Computed values

Compound, Symmetry, Case, Method, Remark, Result, measured
Sc3RhZn8, Cm, -, GGA-PBEsol, -, DOS within ~0.4 eV of EF 0.531 states/eV per atom, -
Fe2CoSn, F-43m, "Pb substituting for Sn, 1 in 8", GGA-PBEsol, -, DOS within ~0.4 eV of EF 0.746 states/eV per atom; degree of spin polarisation around EF -24.76 %; total spin magnetic moment of the cell 42.41 μ_B; highest spin magnetic moment among all atomic sites 2.736 μ_B, -
Rh4GaAl3, P4/mmm, "Ru at the Rh position (Ru(Rh)), 1 in 16", r²SCAN, -, DOS within ~0.4 eV of EF 0.260 states/eV per atom, -
TaRu2, Fd-3m, -, PET-OMat-S (machine-learned potential), -, ΔEf -0.05 eV/atom, -
BaScAs, P4/nmm, "(101) face, 7.9 Å film", optB88-vdW, -, DOS within ~0.2 eV of EF 1.173 states/eV per atom, -
Sr2Zn3O5, -, "thin film exposing the (010) face, about 8 Å thick (on the ordered crystal's own axes), with Hg for the outermost Zn", vdW-DF3-opt1, -, calculated Eg^dir 0.811 eV, -
Ti5Ru6As, Immm, "(001) face, 6.4 Å film", r²SCAN, -, DOS within ~0.2 eV of EF 0.718 states/eV per atom, -
LaZnC, C2/m, "Au at the Zn position (Au(Zn)), 1 in 8", r²SCAN+SOC, -, DOS within ~0.4 eV of EF 0.660 states/eV per atom, -
silver(III) oxide (Ag2O3), Fdd2, "In at the Ag position (In(Ag)), 8.33% In", HSE, -, lattice parameter a 10.49 Å; cell length b 12.79 Å; lattice parameter c 3.797 Å; avg. dopant–NN distance (4 neighbors) 2.143 Å; relative change in volume per atom 0.231 %, -
WRu5Si4, P4/mmm, -, HSE, -, ΔEf -0.70 eV/atom, -
Pd2Ag7, P-31m, "(10-10) face, 4.3 Å film", r²SCAN+SOC, doubtful, DOS within ~0.2 eV of EF 0.268 states/eV per atom, -
MgScZr2, Pmm2, -, HSE, -, calculated band gap 0.00 eV, -
Zr4Au4AlGa3, P-43m, -, GGA-PBEsol, -, CBM effective mass 0.36 m₀, -
CsRbAuP, Amm2, "Ge at the P position (Ge(P)) (6-fold site), 1 in 8", r²SCAN, -, total spin magnetic moment of the cell 1 μ_B; highest spin magnetic moment among all atomic sites 0.243 μ_B, -
Hf8C3N4, C2/m, "Ge at the C position (Ge(C)) (site 1 of 2), 1 in 6", GGA-PBEsol, -, DOS within ~0.4 eV of EF 0.259 states/eV per atom, -
HfMo2N3, P6_322, "(10-10) face, 8.7 Å film", HSE, -, calculated band gap 0.00 eV, -
RuPSe, P21/c, -, r²SCAN, -, calculated band gap 0.33 eV, -
arsenic trioxide (As2O3), C2, -, PBEsol+D3(BJ), doubtful: it includes the strain energy of another functional's geometry, ΔEf -1.16 eV/atom, As2O3 (phase not stated): formation enthalpy = -154.1 kcal/mol (298 K)
W2Mo, -, "thin film exposing the (101) face, about 12 Å thick ({310} on the underlying cubic axes), with V for the outermost W", GGA-PBEsol, -, DOS within ~0.2 eV of EF 0.737 states/eV per atom, -
Sc2ZnO4, R3m, "neutral Zn on the Sc site (Zn(Sc)) (4-fold site), 28-atom cell, from the pure elements", r²SCAN, -, defect formation enthalpy ΔHf 6.93 eV, -
ZnAl5S8, I-4m2, "neutral S vacancy (V(S)) (next to 3 Al and 1 Zn), 28-atom cell", vdW-DF2, -, DOS within ~0.4 eV of EF 0.173 states/eV per atom, -
TaSi7C8, Cm, "neutral Ta on the Si site (Ta(Si)) (site 7 of 7), 32-atom cell", GFN1-xTB (tight binding), -, DOS within ~0.4 eV of EF 0.237 states/eV per atom, -
GaAl3P4, Pmm2, "Zn at the Al position (Zn(Al)) (site 1 of 2), 1 in 12", r²SCAN, doubtful, substitutional energy 1.69 eV, -
AlN, P42/mnm, "(110) surface, 5.6 Å film", LDA, doubtful: it includes the strain energy of another functional's geometry, surface energy σ 2.62 J m-2, -